Calculated properties

r2SCAN+rVV10 run on O adsorbed on clean NiAl(110), coverage 1.1 nm⁻², 0.92 nm² cell finished: mean Bader charge before modification of surface Ni bonded to 1 O of the added atoms = -1.81 e, q_Ni from Bader analysis, averaged over surface Ni with 1 bonded added O, after modification = -1.16 e, average initial length of the Ni–Al back bonds left unbroken by the modification, for surface Ni atoms that bond to 1 added O = 2.448 angstrom, ⟨d(Ni–Al)⟩ of the intact back bonds after modification for surface Ni bonded to 1 of the added O atoms = 2.484 angstrom
vdW-DF2 run on acetic acid adsorbed on clean Ru(0001), coverage 0.99 per nm², intact finished: d_min(O_ads-Ru_surf) = 2.26 angstrom